Computed values

Compound & Symmetry & Method & Theoretical band gap E$_g$ [eV] \\
\hline
Fe$_6$Co & R$\bar{3}$m & HSE06 & 0.00 \\